According to DD-r2SCAN, gallium-site osmium in GaN (net magnetization 2 μB (q = +3), 1 μB (q = +2)) (remark: such values missed their lab check) has a vertical emission energy for radiative capture of an electron by the defect in charge state +3 of 2.49 eV, a vertical photoionisation energy for electron release from charge state +2 of 3.61 eV, an E_em for hole capture at q = +2 (vertical, if radiative) of 0.08 eV and a vertical valence-band-to-defect transition energy, initial charge +3 of 1.20 eV.